We ran r²SCAN+rVV10 on the tetragonal Ta2Se (001)/orthorhombic BaGeO3 (001) interface and found that its shortest interatomic distance across the interface is 2.92 angstrom and its dipole-induced potential shift at the interface is 0.29 eV.

When Ni3Sb on GaN(10-10) is calculated with r²SCAN with HSE06 band edges (remark: this method failed its lab check), the φ_Bn is 1.17 eV and the φ_Bp is 1.98 eV.

We ran r²SCAN+rVV10 on CuAu (101) on ZrO2 (210) (polar orthorhombic hafnia type) and found that its equilibrium interfacial distance d_0 is 1.99 angstrom.

We ran r²SCAN with HSE06 band edges on VP on GaSb(001) (remark: this method failed its lab check) and found that its φ_Bn is 0.50 eV and its φ_Bp is 0.03 eV.